ordered Hf$_{0.5}$Zr$_{0.5}$O$_{2}$ (#7), Si$_\text{Hf}$, net magnetization 1 μB (q = -1), 0 μB (q = -2) by HISS (remark: the host also self-traps holes; such values missed their lab check) -> full width at half maximum of the emission band at 0 K for hole capture at charge -2 0.65 eV
4H-silicon carbide (#186), Ru$_\text{i}$, M$_{tot}$ = 1 μ_B at q = +1, M$_{tot}$ = 0 μ_B at q = 0, metastable state at q = 0 by HISS (remark: one charge is never the lowest (negative U); a lower electronic state was found; such values missed their lab check) -> full width at half maximum of the emission band at 0 K for hole capture at charge 0 0.39 eV
alpha-alumina (#167), nearest-neighbor V$_\text{O}$–Y$_\text{Al}$ pair, net magnetization 1 μB (q = +1), 0 μB (q = 0) by HISS (remark: such values missed their lab check) -> emission linewidth at 0 K for electron capture by the +1 charge state 0.76 eV, full width at half maximum of the emission band at 0 K for hole capture at charge 0 0.79 eV
monoclinic hafnium oxide, nearest-neighbor H$_\text{i}$–Ta$_\text{Hf}$ pair, M$_{tot}$ = 1 μ_B at q = -1, M$_{tot}$ = 2 μ_B at q = -2, metastable state at q = -1 by r²SCAN (remark: the pair isn't bound at some charges; the host also self-traps holes; such values missed their lab check) -> full width at half maximum of the emission band at 0 K for hole capture at charge -2 0.48 eV
m-zirconia, Au$_\text{Zr}$, net magnetization 0 μB (q = -1), 1 μB (q = -2) by DD-r²SCAN (remark: the host also self-traps holes; such values missed their lab check) -> full width at half maximum of the emission band at 0 K for hole capture at charge -2 0.59 eV
2H-aluminum nitride, Pt$_\text{Al}$, net magnetization 3 μB (q = 0), 2 μB (q = -1) by HSE06 (remark: such values missed their lab check) -> emission linewidth at 0 K for electron capture by the 0 charge state 0.43 eV, full width at half maximum of the emission band at 0 K for hole capture at charge -1 0.44 eV
diamond cubic silicon, nearest-neighbor Li$_\text{i}$–Pt$_\text{Si}$ pair, net magnetization 1 μB (q = 0), 2 μB (q = -1) by HSE06 (remark: the spin is unsure; such values missed their lab check) -> full width at half maximum of the emission band at 0 K for hole capture at charge -1 0.11 eV
alpha-quartz silica, nearest-neighbor Li$_\text{i}$–C$_\text{O}$ pair, net magnetization 1 μB (q = 0), 0 μB (q = -1) by HSE06 (remark: such values missed their lab check) -> emission linewidth at 0 K for electron capture by the 0 charge state 0.67 eV, full width at half maximum of the emission band at 0 K for hole capture at charge -1 0.67 eV
hexagonal gallium nitride, nearest-neighbor V$_\text{Ga}$–Cd$_\text{Ga}$ pair, M$_{tot}$ = 2 μ_B at q = 0, M$_{tot}$ = 3 μ_B at q = -1, metastable state at q = 0 by DD-r²SCAN (remark: the same atoms are lower as another defect; may be a broken-symmetry spin state; the spin is unsure; such values missed their lab check) -> full width at half maximum of the emission band at 0 K for hole capture at charge -1 0.40 eV
β-silicon nitride, nearest-neighbor V$_\text{N}$–O$_\text{N}$ pair, 3-fold Si-coordinated N site (mean distance 1.73 Å) and 3-fold Si-coordinated N site (mean distance 1.74 Å), total magnetic moment 1 μB for q = +1 and 0 μB for q = 0 by HISS (remark: one charge is never the lowest (negative U); such values missed their lab check) -> emission linewidth at 0 K for electron capture by the +1 charge state 0.66 eV, full width at half maximum of the emission band at 0 K for hole capture at charge 0 0.62 eV
tetragonal strontium titanate, Rh$_\text{Ti}$, net magnetization 2 μB (q = +1), 1 μB (q = 0) by r²SCAN (remark: depends on the cell's size; may include a distortion of the host itself; such values missed their lab check) -> emission linewidth at 0 K for electron capture by the +1 charge state 0.50 eV